Formula	Method	Remark	Result
P63mc CdBr2(0001) [4H polytype] on C2/m MgV2O6(201)	r2SCAN+rVV10 with HSE06 band edges	-	VBM of CdBr2 relative to MgV2O6 1.65 eV; CBM of CdBr2 relative to MgV2O6 1.55 eV
RbYS2(10-11)/Ca3SiO(001) junction	r2SCAN+rVV10 with HSE06 band edges	-	VBM of RbYS2 relative to Ca3SiO -3.37 eV; CBM of RbYS2 relative to Ca3SiO -0.705 eV
Cr3C(011) on Cu2SnS3(010)	r2SCAN+rVV10	-	minimum interfacial distance 2.21 Å; dipole potential step across the interface -0.198 eV
Bi(0001) on CaS(100)	r2SCAN+rVV10	-	minimum interfacial distance 3.38 Å; dipole potential step across the interface 0.391 eV
CdI2/CdPSe3 bilayer	r2SCAN+rVV10	-	areal binding energy 10.6 meV Å⁻²; van der Waals gap 3.71 Å; interlayer dipole step -0.0332 eV
In0.8125Al0.0625Ga0.125As/InxGa1−xAs (x = 0.375) heterojunction grown on InP(001)	HSE06 with spin–orbit coupling	-	CBM of In0.375Ga0.625As relative to In0.8125Al0.0625Ga0.125As 0.0779 eV; VBM of In0.8125Al0.0625Ga0.125As relative to In0.375Ga0.625As 0.00195 eV; calculated E_g(In0.8125Al0.0625Ga0.125As) 0.522 eV; calculated E_g(In0.375Ga0.625As) 0.602 eV
Pn-3m SiC2N4(100) on P43212 Y2Ge2O7(001)	r2SCAN+rVV10	-	minimum interfacial distance 1.61 Å
BaBiO3(111) on InAs(110), coincidence cell 2	r2SCAN+rVV10	-	interface separation energy 1.35 J/m2; minimum interfacial distance 1.80 Å; dipole potential step across the interface -0.447 eV
Er(0001) on PtCoO2(01-12)	r2SCAN+rVV10	-	interface separation energy 4.62 J/m2; minimum interfacial distance 2.04 Å; contact potential difference (CPD) -1.55 eV
Fm-3m CaF2(111) on R-3m NaYS2(0001)	r2SCAN+rVV10 with HSE06 band edges	-	VBM of CaF2 relative to NaYS2 -4.56 eV; CBM of CaF2 relative to NaYS2 1.75 eV
Te2SO7(010) with a VB(010) overlayer	r2SCAN+rVV10 with HSE06 band edges	this method failed a lab check: a barrier's change between two metals on one substrate	φ_Bn 1.05 eV; φ_Bp 3.78 eV
Sn(110) on cubic BN(110)	r2SCAN+rVV10	this method failed a lab check: work of separation	interface separation energy 0.410 J/m2
Ni2B(101) on MnPt(001), coincidence cell 3	r2SCAN+rVV10	-	minimum interfacial distance 2.26 Å
Pm-3m LaZn(100) on Pm-3m FeNi3(100)	r2SCAN+rVV10	-	interface separation energy 3.83 J/m2; minimum interfacial distance 2.31 Å; contact potential difference (CPD) -0.757 eV
Si2CN4(100) on CdTe(100)	r2SCAN+rVV10	-	interface separation energy 0.431 J/m2; minimum interfacial distance 2.21 Å; dipole potential step across the interface 0.446 eV
MoO3(100) on RuAl2(001)	r2SCAN+rVV10	-	interface separation energy 1.17 J/m2; minimum interfacial distance 1.80 Å; dipole potential step across the interface 1.86 eV